Q: What does r²SCAN+rVV10 give for InSiSe3 (C2/m)?
A: The total magnetic moment per atom is 0.00 μB/atom.

Task: estimate the DFT-PBE result for Li4NiMoO6 (C2, #5).
Answer: total magnetic moment per atom 0.17 μB/atom

Task: estimate the DFT (r2SCAN) result for MnCoBe4 (F-43m, #216).
Answer: total magnetic moment per atom 0.70 μB/atom

Q: What does hybrid DFT (HSE06) give for K3Au3Sb2 (R-3m)?
A: The total magnetic moment per atom is 0.00 μB/atom.

Q: What does DFT (r2SCAN) give for Bi2Mn2Se5 (R-3m)?
A: The total magnetic moment per atom is 0.00 μB/atom.

Q: What does r²SCAN+U+rVV10 give for Cs2PbCrCl6 (C2/c, #15) (remark: the magnetic order is undecided)?
A: The total magnetic moment per atom is 0.40 μB/atom.

Q: What does DFT (r2SCAN) give for KLaPdO4 (P4/nmm)?
A: The total magnetic moment per atom is 0.00 μB/atom.

Q: What does DFT (r2SCAN) give for MnRhPt2 (P4/mmm)?
A: The total magnetic moment per atom is 0.00 μB/atom.

Q: What does DFT (r2SCAN) give for KAuS2 (P4/mbm)?
A: The total magnetic moment per atom is 0.00 μB/atom.

Task: estimate the DFT (r2SCAN) result for ZrPtZn2 (Fm-3m).
Answer: total magnetic moment per atom 0.00 μB/atom

Task: estimate the r²SCAN+rVV10 result for RbNb3S6 (P-62m).
Answer: total magnetic moment per atom 0.07 μB/atom

Q: What does hybrid DFT (HSE06) give for Ag3F8 (P-1)?
A: The total magnetic moment per atom is 0.00 μB/atom.